First-principles data

| Formula | Symmetry | measured | Functional | Result |
|---|---|---|---|---|
| InAg2Ce | P4_2/mmc | InAg2Ce (L2_1 (Heusler), Fm-3m): ordered moment 0.97 μB (for Ce, neutron diffraction) | PBEsol+SOC | electronic DOS in a window of about ±0.4 eV centered on the Fermi energy 2.203 states/eV per atom; maximum site-projected spin moment 0.909 μB; largest single-atom μ_orb (magnitude) 0.714 μB; relative energy E_rel (reference: Fm-3m ordering) 229.1 meV per atom |
| TaRu3O8 | R-3 | - | AM05 | electronic DOS in a window of about ±0.4 eV centered on the Fermi energy 0.707 states/eV per atom |